Calculated properties

Ir3RuO8(001) surface (space group Immm), top layer 2 O, then RuIr3O4 by r2SCAN meta-GGA => vertical relaxation of surface oxygen (negative towards the centre of the slab) 0.00 Å
BaSrTiSe4 (space group P21/m), (010) surface, ending in Se over BaSrTiSe2 by r2SCAN+rVV10 => vertical relaxation of surface selenium (negative towards the centre of the slab) -0.11 Å